Within GFN1-xTB (tight binding), ordered Ta0.25Nb0.75S2 (Imm2) (under an applied pressure of 4.5 GPa) is found to have a density of states N(E) averaged over approximately EF ± 0.4 eV of 0.905 states/eV per atom.